Simulation summary

## NO adsorbed on the bare (111) facet of Cu, adsorbed without dissociation, 1.14/nm²
r2SCAN+rVV10 results
min. d(N–Cu), adsorbate N to surface Cu: 1.97 angstrom
largest adsorption-induced change in N-O bond length: 0.056 angstrom